Simulation summary

tetragonal Ta2Ru5B2P in P4/mbm, 99Ru Mössbauer spectrum / r2SCAN / average isomer shift relative to Ru metal: -0.25 mm/s
Ti6FeRu5 in Immm, 99Ru Mössbauer spectrum / r2SCAN / average isomer shift relative to Ru metal: 0.06 mm/s
triclinic C14H8N2O9Ru3 in P-1, 99Ru Mössbauer spectrum / r²SCAN+rVV10 / average isomer shift relative to Ru metal: -0.07 mm/s
MoRu3Ga2 in P4/mmm, 99Ru Mössbauer spectrum / r2SCAN / average isomer shift relative to Ru metal: -0.38 mm/s
monoclinic magnesium ruthenium phosphide (Mg3Ru5P4) in Pm, 99Ru Mössbauer spectrum / r2SCAN / average isomer shift relative to Ru metal: -0.43 mm/s
triclinic palladium ruthenium fluoride (PdRuF5) in P-1, 99Ru Mössbauer spectrum / r2SCAN / average isomer shift relative to Ru metal: -0.62 mm/s
tetragonal thorium ruthenium carbide (Th2Ru6C5) in P4/mbm, 99Ru Mössbauer spectrum / r2SCAN / average isomer shift relative to Ru metal: -0.23 mm/s
orthorhombic calcium ruthenium boride (Ca2Ru5B4) in Fmmm, 99Ru Mössbauer spectrum / r2SCAN / average isomer shift relative to Ru metal: -0.12 mm/s
Hf5Ru4Pd in P4/mmm, 99Ru Mössbauer spectrum / r2SCAN / average isomer shift relative to Ru metal: -0.06 mm/s
cubic uranium ruthenium germanide (U4Ru7Ge6) in Im-3m, 99Ru Mössbauer spectrum / r2SCAN / average isomer shift relative to Ru metal: -0.26 mm/s
monoclinic ordered RuSb0.5As1.5 in Pm, 99Ru Mössbauer spectrum / r2SCAN / average isomer shift relative to Ru metal: -0.46 mm/s
orthorhombic CoRu4Ir intermetallic in Amm2, 99Ru Mössbauer spectrum / r2SCAN / average isomer shift relative to Ru metal: -0.01 mm/s
orthorhombic Ru3Ir5 intermetallic in Pmm2, 99Ru Mössbauer spectrum / r2SCAN / average isomer shift relative to Ru metal: -0.08 mm/s
orthorhombic NbNiRu intermetallic in Amm2, 99Ru Mössbauer spectrum / r2SCAN / average isomer shift relative to Ru metal: 0.02 mm/s
hexagonal URuAl intermetallic in P-62m, 99Ru Mössbauer spectrum / r2SCAN / average isomer shift relative to Ru metal: 0.15 mm/s
MoRu3 in Pmmn, 99Ru Mössbauer spectrum / r2SCAN / average isomer shift relative to Ru metal: 0.05 mm/s
tetragonal titanium ruthenium germanide (Ti4Ru5Ge) in P4/mmm, 99Ru Mössbauer spectrum / r2SCAN / average isomer shift relative to Ru metal: -0.12 mm/s
Sr3RuO6 in P1, 99Ru Mössbauer spectrum / r2SCAN / average isomer shift relative to Ru metal: 0.33 mm/s
monoclinic ruthenium diselenide (RuSe2) in C2/m, 99Ru Mössbauer spectrum / r²SCAN+rVV10 / average isomer shift relative to Ru metal: -0.42 mm/s
ScRu4Ga3 in Pmmm, 99Ru Mössbauer spectrum / r2SCAN / average isomer shift relative to Ru metal: -0.49 mm/s
monoclinic AuRu2O3F6 in Cm, 99Ru Mössbauer spectrum / r2SCAN / average isomer shift relative to Ru metal: 0.02 mm/s
tetragonal calcium cobalt ruthenium germanide (Ca2CoRu3Ge4) in P-4m2, 99Ru Mössbauer spectrum / r2SCAN / average isomer shift relative to Ru metal: -0.43 mm/s
tetragonal Hf5Ru4Au intermetallic in P4/mmm, 99Ru Mössbauer spectrum / r2SCAN / average isomer shift relative to Ru metal: -0.07 mm/s
tetragonal Zr5Ru4Ga intermetallic in P4/mmm, 99Ru Mössbauer spectrum / r2SCAN / average isomer shift relative to Ru metal: -0.04 mm/s
Zr2Ru5Si3 in Cmc21, 99Ru Mössbauer spectrum / r2SCAN / average isomer shift relative to Ru metal: -0.26 mm/s
monoclinic Ta6WRu3 intermetallic in P2_1/m, 99Ru Mössbauer spectrum / r2SCAN / average isomer shift relative to Ru metal: -0.03 mm/s
Ti3Ru4Si in R-3m, 99Ru Mössbauer spectrum / r2SCAN / average isomer shift relative to Ru metal: -0.16 mm/s
orthorhombic TaV5Ru6 intermetallic in Cmmm, 99Ru Mössbauer spectrum / r2SCAN / average isomer shift relative to Ru metal: 0.04 mm/s
trigonal barium indium ruthenium oxide (Ba2InRuO6) in P-3m1, 99Ru Mössbauer spectrum / r2SCAN / average isomer shift relative to Ru metal: 0.03 mm/s
orthorhombic Y6MgRu5 intermetallic in Immm, 99Ru Mössbauer spectrum / r2SCAN / average isomer shift relative to Ru metal: -0.16 mm/s
orthorhombic Ta3MnRu2 intermetallic in Cmmm, 99Ru Mössbauer spectrum / r2SCAN / average isomer shift relative to Ru metal: 0.01 mm/s
orthorhombic Sc6Ru5Pd intermetallic in Immm, 99Ru Mössbauer spectrum / r2SCAN / average isomer shift relative to Ru metal: -0.13 mm/s